Q: What does DD-RSH-CAM with spin-orbit coupling give for NaInO₂ (space group R3̄m)?
A: The calculated band gap is 5.10 eV.
Measurements on it find a band gap of 3.9 eV (powder).

Q: What does HSE06 (on a learned potential's structures, which DFT didn't relax again where its forces were small, with any size correction from that potential's own relaxations, and in HSE06's lattice) give for alpha-BiTaO₄ (remark: here with no correction for the supercell's size)?
A: The migration barrier for interstitial Cu along the easiest path, by HSE06 is 0.647 eV.

Q: What does r²SCAN give for the (113) surface of K₂P₃ (space group Fddd)?
A: The surface energy is 0.27 J/m².

Task: estimate the r²SCAN result for B2 MnNi (space group Pm-3m).
Answer: root-mean-square Fermi velocity 6.19 10⁵ m/s, plasma frequency along a 6.34 eV, plasma frequency along b 6.34 eV and plasma frequency along c 6.34 eV

Task: estimate the HSE result for Na3Mg2SbS6 (space group C2/m).
Answer: calculated least direct gap 2.11 eV and calculated band gap with spin-orbit coupling 2.00 eV

Task: estimate the r2SCAN+rVV10 result for Cu₂HgSiTe₄ (space group P4̄2m) (remark: with most of the surface rearranged).
Answer: mean surface energy of the equilibrium shape 0.45 J/m², share of the equilibrium shape on its main form of face 32 %, flatness of the equilibrium shape 1.211, elongation of the equilibrium shape 1, sphericity of the equilibrium shape 0.95 and formation energy of a 5 nm particle 0.010 eV per atom

Task: estimate the r²SCAN result for the (001) surface of ZnGaAlO₄ (space group Imma).
Answer: ionization potential 6.58 eV

Task: estimate the r²SCAN result for the (011̄5) surface of Fe₂Co₂Al (space group R3̄m) (remark: on (01−15), next to Co and Fe).
Answer: energy of H2's fragments side by side in r2SCAN -1.25 eV